| Crystal | System | Functional | Remark | Result |
|---|---|---|---|---|
| a-SiOCN (11 at.% H, Si40O40N18C10H14 supercell) | reaction Si-N + HCl → Si-Cl + H-N of one molecule with one Si-N bond, at one 1.72 Å bond picked for a low transition state, with the attacked Si bonded to 1 O and 3 N, and the leaving N to 1 H and 2 Si at angles of 116° and 116° to the bond, in the product | r²SCAN+rVV10 | the glass is a bond-switching model; the attacked bond doesn't fully break | distance from the attacked Si to the leaving N 1.90 Å; distance from the attacked Si to the molecule's Cl 2.34 Å; distance from the molecule's Cl to the transferred H 2.35 Å; distance from the leaving N to the transferred H 1.03 Å |
| hydrogenated amorphous silicon carbonitride (SiCN:H) with 39% H (modelled as Si36N22C28H54) | reaction Si-N + H2O → Si-OH + H-N of one molecule with one Si-N bond, at one 1.79 Å bond picked for a low product, with the attacked Si bonded to 4 N, and the leaving N to 3 Si at angles of 112° and 127° to the bond, in the product | r²SCAN+rVV10 | the glass is a bond-switching model | distance from the attacked Si to the leaving N 3.27 Å; distance from the attacked Si to the molecule's O 1.65 Å; distance from the molecule's O to the transferred H 3.95 Å; distance from the leaving N to the transferred H 1.01 Å |
| amorphous Si3N4 | reaction Si-N + HCl → Si-Cl + H-N of one molecule with one Si-N bond, at one 1.66 Å bond picked for a low product, with the attacked Si bonded to 4 N, and the leaving N to 3 Si at angles of 113° and 121° to the bond, in the product | r²SCAN+rVV10 | a learned potential made the glass; other bonds change too; the molecule splits at another bond first; the attacked bond doesn't fully break | distance from the attacked Si to the leaving N 1.77 Å; distance from the attacked Si to the molecule's Cl 2.08 Å; distance from the molecule's Cl to the transferred H 2.21 Å; distance from the leaving N to the transferred H 1.03 Å |
| amorphous Si52N56H16 (a model of Si-rich SiN:H at 13 at.% H concentration) | reaction Si-N + H2O → Si-OH + H-N of one molecule with one Si-N bond, at one 1.81 Å bond picked for a low product, with the attacked Si bonded to 1 H, 2 N and 1 Si, and the leaving N to 3 Si at angles of 107° and 133° to the bond, with the molecule beside it, before it reacts | r²SCAN+rVV10 | the glass is a bond-switching model | distance from the attacked Si to the leaving N 1.77 Å; distance from the attacked Si to the molecule's O 3.17 Å; distance from the molecule's O to the transferred H 0.97 Å; distance from the leaving N to the transferred H 3.84 Å |
| amorphous Hf2Si2O5N2 | reaction Si-N + NH3 → Si-NH2 + H-N of one molecule with one Si-N bond, at one 1.69 Å bond picked as typical, with the attacked Si bonded to 2 O and 2 N, and the leaving N to 3 Si at angles of 120° and 151° to the bond, with the molecule beside it, before it reacts | r²SCAN+rVV10 | a learned potential made the glass; other bonds change too | distance from the attacked Si to the leaving N 1.69 Å; distance from the attacked Si to the molecule's N 4.74 Å; distance from the molecule's N to the transferred H 1.02 Å; distance from the leaving N to the transferred H 5.03 Å |
| amorphous phase of Si4O5N2 | reaction Si-N + HF → Si-F + H-N of one molecule with one Si-N bond, at one 1.71 Å bond picked as typical, with the attacked Si bonded to 1 O and 3 N, and the leaving N to 3 Si at angles of 113° and 119° to the bond, with the molecule beside it, before it reacts | r²SCAN+rVV10 | a learned potential made the glass | distance from the attacked Si to the leaving N 1.71 Å; distance from the attacked Si to the molecule's F 3.39 Å; distance from the molecule's F to the transferred H 0.95 Å; distance from the leaving N to the transferred H 3.45 Å |
| hydrogenated amorphous silicon nitride (SiN:H) with 20% H (modelled as Si44N62H26) | reaction Si-N + CH3OH → Si-OCH3 + H-N of one molecule with one Si-N bond, at one 1.76 Å bond picked as typical, with the attacked Si bonded to 4 N, and the leaving N to 3 Si at angles of 120° and 122° to the bond, at the transition state | r²SCAN+rVV10 | the glass is a bond-switching model; the highest of 2 saddles; the attacked bond doesn't fully break; a higher saddle may lie on the way | distance from the attacked Si to the leaving N 1.93 Å; distance from the attacked Si to the molecule's O 1.88 Å; distance from the molecule's O to the transferred H 1.72 Å; distance from the leaving N to the transferred H 1.03 Å |
| hydrogenated amorphous silicon carbonitride (SiCN:H) with 21% H (modelled as Si46N32C26H28) | reaction Si-N + H2O → Si-OH + H-N of one molecule with one Si-N bond, at one 1.79 Å bond picked as typical, with the attacked Si bonded to 4 N, and the leaving N to 3 Si at angles of 115° and 124° to the bond, in the product | r²SCAN+rVV10 | the glass is a bond-switching model | distance from the attacked Si to the leaving N 2.80 Å; distance from the attacked Si to the molecule's O 1.72 Å; distance from the molecule's O to the transferred H 1.41 Å; distance from the leaving N to the transferred H 1.06 Å |